According to r2SCAN, Cs2NaRhF6 (cesium sodium rhodium fluoride) (Fm-3m) (+4.5% biaxial strain in (001), no Poisson relaxation) has a theoretical band gap of 2.5 eV. According to HSE06, Pd3Pt2AuIn6 intermetallic (Immm) has a theoretical band gap of 0.0 eV. At the vdW-DF-cx level, MgSc2SiO6 (R-3) shows a theoretical band gap of 4.7 eV. According to rVV10, CaTlSeCl (R3m) has a theoretical band gap of 2.3 eV.